Simulation summary

Calculations on Zn7Pd (Fm-3m, #225) with r²SCAN yield a formation energy from the elements of -0.17 eV atom⁻¹.
With HSE, we obtain for NaInTeS (Cc) a theoretical direct band gap of 2.44 eV, a theoretical band gap including spin-orbit coupling of 2.34 eV and a theoretical lowest direct bandgap including spin-orbit interaction of 2.34 eV.
Calculations on RhSr3N3 (P6_3/m, #176) with r²SCAN yield a rhodium 4d occupation number per atom of 7.4, a barycentre of the filled part of the Rh 4d band referenced to the Fermi energy of -3.91 eV, a nitrogen 2p occupation number per atom of 4.4 and a barycentre of the filled part of the N 2p band referenced to the Fermi energy of -3.10 eV.
Calculations on PtCuAu3 (C2/c) with r²SCAN yield a theoretical band gap of 0.00 eV.
With r2SCAN+rVV10, we obtain for In2CuAgSe4 (I-42m, #121) an Ag 4d partial density of states at the Fermi level per eV per Ag atom of 0.002, a Cu 3d partial density of states at the Fermi level per eV per Cu atom of 0.008, an In 5s partial density of states at the Fermi level per eV per In atom of 0.00, an In 5p partial density of states at the Fermi level per eV per In atom of 0.00 and a Se 4p partial density of states at the Fermi level per eV per Se atom of 0.003.
With r²SCAN, we obtain for Zn5Mg7Ca (Imm2, #44) an absorptive part of the interband relative permittivity at 3 eV of 7.4 and an absorptive part of the interband relative permittivity at 5 eV of 1.8.
Calculations on MoWTa (Fmm2, #42) with r²SCAN yield a product of resistivity and electron mean free path along the least favourable axis of 10.0 ×10⁻¹⁶ Ω m².
With r²SCAN, we obtain for CaSr (P4/mmm, #123) a 400–700 nm absorption cross section per volume of a sphere in water in the small-particle limit of 84 μm²/μm³ and a 700–1350 nm absorption cross section per volume of a sphere in water in the small-particle limit of 6.4 μm²/μm³.